a free-standing (111) film of 6 cation layers cut from monoclinic (P21/c) HfO2 (bare, doped with 1 Si for Hf per 49 Å² cell, dopants in the second cation layer) was studied in r2SCAN+rVV10 (remark: not checked against measurements), where its ECN_av(Si) equals 4.0, its average length of the bonds formed by silicon equals 1.656 Å, its average q_Bader(Si) equals 3.20 e and its mean bond-vector change far from the dopant atoms equals 0.03 Å. an unsupported 6-cation-layer (111) slab cleaved from ferroelectric o-Hf0.5Zr0.5O2 (Pca21) (polar axis c, Hf and Zr in alternate planes, 1×2 cell, with 2 × (OH⁻ added on the positive face and H⁺ added on the negative face), doped with 1 Si for Hf per 91 Å² cell, dopants in the outermost cation layer at the polarization's positive face) was studied in r2SCAN+rVV10 (remark: not checked against measurements; includes a lasting rearrangement of the host), where its ECN_av(Si) equals 4.0, its average length of the bonds formed by silicon equals 1.652 Å, its average q_Bader(Si) equals 3.20 e and its mean bond-vector change far from the dopant atoms equals 0.01 Å.